Simulation summary

According to DFT-r2SCAN, Ni substituting for Zn (site 2 of 2) in MgZn3O4 in C2/m (8.33% Ni) has a lattice constant a of 10.99 Å, a lattice constant b of 6.548 Å, a lattice constant c of 5.493 Å, a mean distance from the doped site to its 4 nearest neighbours of 1.972 Å and a change in volume per atom of -0.291 %.
According to r2SCAN+rVV10, Ti2MnSe6 in C2/m has a lattice constant a of 13.55 Å, a lattice constant b of 3.546 Å, a lattice constant c of 8.638 Å, a density of 5.269 g/cm³, a mean distance to the nearest neighbour of 2.514 Å and a β of the conventional cell of 108.5 °.
According to DFT-r2SCAN, V2Pd2C in R-3m has a lattice constant a of 2.854 Å and a lattice constant c of 26.27 Å.
At the DFT-PBEsol level, Pb7Se2Te5 in P-1 shows a lattice constant a of 4.486 Å, a lattice constant b of 7.774 Å and a lattice constant c of 13.45 Å.
At the DFT-r2SCAN level, In2Al4As3Sb3 in P3m1 shows a lattice constant a of 4.286 Å and a lattice constant c of 21.05 Å.
At the DFT-r2SCAN level, Sn3Ge2Si7 in Cm shows a lattice constant a of 13.42 Å, a lattice constant b of 4.051 Å, a lattice constant c of 11.56 Å and a β of the conventional cell of 115.0 °.
According to DFT-r2SCAN, GaAl2P3 in P3m1 has a lattice constant a of 3.859 Å and a lattice constant c of 19.05 Å.
According to r2SCAN+rVV10, Ga replacing Pt in Hf3PtS8 in P-3m1 (1 in every 4 substituted) has a lattice constant a of 3.601 Å, a lattice constant c of 22.79 Å, a mean distance from the doped site to its 6 nearest neighbours of 2.472 Å and a change in volume per atom of -0.262 %.